Simulation summary

When a free-standing 3.09 nm thick (101) film of Os2Al3 (I4/mmm) (51 atomic layers, both faces Al-terminated and cut 0.59 Å above the next Al layer) is calculated with PBEsol on rescaled r2SCAN geometries (remark: this method missed its lab check on elements' work functions), the work function is 3.99 eV.
We ran RPBE//r2SCAN+rVV10 on S/Rh(100) with 13.9 S atoms nm⁻² adsorbed on the originally clean surface (surface unit cell of 1.15 nm²) (remark: a rebuilt layer, which a real surface needn't reach; r2SCAN+rVV10 missed its lab check on level shifts; r2SCAN+rVV10's magnetism here may be an artefact) and found that its work function is 4.91 eV and its change in work function from the unmodified surface is -0.01 eV.